Computed values

formula & space group & case & theory & remark & result \\
\hline
LaMg$_{2}$AuGa & I4mm & (101) surface plane, top layer Mg, then Au and, on the other side, top layer La, then Mg & r²SCAN & - & mean specific surface energy 1.09 J m⁻²; mean surface stress (f$_{xx}$ + f$_{yy}$)/2 (tension positive) -0.4 N/m \\
beta-tin & I4$_{1}$/amd & - & r²SCAN & - & shortest Sn–Sn distance 3.05 Å \\
TiIr & Pm-3m & (110) surface, ending in TiIr over TiIr & r²SCAN & - & magnetic moment within the atomic spheres of the uppermost Ir atoms 0.01 Bohr magnetons \\
Si$_{x}$Ta$_{1-x}$C (x = 0.967) & F$\bar{4}$3m & chemically disordered alloy & r²SCAN & - & cell volume per atom 10.4 A^3/atom \\
Cu$_{2}$HgSiSe$_{3}$S & Cm & nitrogen-on-sulfur substitution & r2SCAN with HSE06 band edges & - & (0/-1) level relative to the valence band maximum 0.05 eV; (0/-1) level's depth below the conduction band minimum 1.03 eV \\
Pr(SO$_{4}$)Cl & P2$_{1}$/c & (010) surface plane, top layer O (out of SO$_{2}$), then Cl, SO (out of SO$_{2}$), O, O, Pr, Pr, O, O and SO$_{2}$, from the bulk band edges & HSE06 & 4f levels left out & CBM depth below vacuum 3.25 eV \\
cubic scandium fluoride & - & self-localized electron & r²SCAN & - & E$_{trap}$ 0.89 eV; trap level below the conduction band edge 2.38 eV; strain energy of the distorted lattice 1.49 eV; hopping activation energy E$_{a}$ 0.32 eV \\
Al$_{7}$BN$_{8}$ & Cm & self-localized electron & r²SCAN & the carrier may be free & E$_{trap}$ 0.32 eV; trap level below the conduction band edge 1.77 eV; strain energy of the distorted lattice 1.45 eV \\
Ba$_{5}$Sb$_{3}$ & P6$_{3}$/mcm & (0001) surface plane, top layer a half-occupied layer of Ba, then Ba$_{3}$Sb$_{3}$ & r2SCAN+rVV10 & - & Δz of surface Ba (positive away from the slab center) -0.10 Å \\
Ba3GeO & I4/mcm & (100) surface, ending in Ba over BaGeO & r2SCAN+rVV10 & The ionisation energy lies outside the usual range, so it may be wrong & surface energy per unit area 0.57 J m⁻² \\
Sc$_{6}$Zn$_{5}$Sn & Cmmm & (100) surface plane, top layer Sc$_{6}$Zn$_{5}$Sn, then Sc$_{6}$Zn$_{5}$Sn & r²SCAN & - & Δz of surface Zn (positive away from the slab center) -0.11 Å; Δz of surface Sn (positive away from the slab center) 0.39 Å \\
AgSeF$_{5}$ & Pnma & - & r2SCAN+rVV10 & - & stacking period per layer in the parent crystal 7.79 Å; nearest atom-pair distance across the interlayer gap 2.78 Å \\